Simulation summary

Compound; Case; Theory; Remark; Result
a-Be0.8In0.2O1.1/GaN interface; -; r²SCAN with hybrid band edges; "a learned potential made the glass; this method failed a lab check: barrier for electrons"; ΔEc (Be0.8In0.2O1.1 relative to GaN) 0.724 eV
Sb(0001) deposited on baddeleyite-structured ZrO2(111); -; r²SCAN+rVV10 with HSE06 band edges; -; electron Schottky barrier 1.67 eV
Pb(111) deposited on BeO(10−10); -; r²SCAN+rVV10 with HSE06 band edges; -; electron Schottky barrier 4.79 eV
TaB2–AlN(0001) interface; -; r²SCAN with HSE06 band edges; this method failed its lab check; "electron Schottky barrier 2.72 eV; hole Schottky barrier 2.89 eV"
NiB–AlN(000-1) interface; -; r²SCAN with HSE06 band edges; this method failed its lab check; "electron Schottky barrier 2.16 eV; hole Schottky barrier 3.45 eV"
ScS(100) on top of Cs2S3(010); -; r²SCAN+rVV10 with HSE06 band edges; this method failed a lab check: a barrier's change between two metals on one substrate; "electron Schottky barrier 0.69 eV; hole Schottky barrier 1.73 eV"
TiAl(101) on top of La2Hf2O7(110); -; r²SCAN+rVV10 with HSE06 band edges; this method failed a lab check: a barrier's change between two metals on one substrate; "electron Schottky barrier 1.90 eV; hole Schottky barrier 4.00 eV"
GaSe monolayer/Ni(111) interface; -; r²SCAN+rVV10 with HSE06 band edges; this method failed a lab check: a barrier's change between two contacts, against spectra; "electron Schottky barrier 0.893 eV; hole Schottky barrier 2.095 eV"
YGa6–β-Ga2O3(001) interface; -; r²SCAN with HSE06 band edges; this method failed its lab check; "electron Schottky barrier -0.06 eV; hole Schottky barrier 4.24 eV"
W(110) deposited on B2O3(01−11); -; r²SCAN+rVV10 with HSE06 band edges; -; electron Schottky barrier 3.25 eV
F as an interstitial at the interface of Mo(110) on 4H-SiC(0001); 1.22×10¹⁴ per cm²; HSE06; "another sort of site lies lower; the cell has a built-in field; a lone dopant may differ; an idealized interface; the same calculation in r2SCAN failed its lab check on Si and Ge"; "electron barrier height 1.80 eV; p-type Schottky barrier height 1.34 eV"
a-Hf0.9B0.1O1.95/MoS2 monolayer interface; -; r²SCAN with hybrid band edges; "a learned potential made the glass; this method failed its lab check"; "ΔEc (Hf0.9B0.1O1.95 relative to MoS2) 2.226 eV; ΔEv (hole barrier) 1.955 eV"
Co(0001) deposited on corundum-structured In2O3(01−12); -; r²SCAN+rVV10 with HSE06 band edges; -; electron Schottky barrier -0.35 eV
TaSe3(10-1) on top of PdSe(100); -; r²SCAN+rVV10 with HSE06 band edges; this method failed a lab check: a barrier's change between two metals on one substrate; "electron Schottky barrier 0.37 eV; hole Schottky barrier 0.54 eV"
ZrRu2–4H-SiC(0001) interface; -; r²SCAN with HSE06 band edges; this method failed its lab check; "electron Schottky barrier 1.09 eV; hole Schottky barrier 2.05 eV"
Mg3La–3C-SiC(110) interface; -; r²SCAN with HSE06 band edges; this method failed its lab check; "electron Schottky barrier 0.86 eV; hole Schottky barrier 1.36 eV"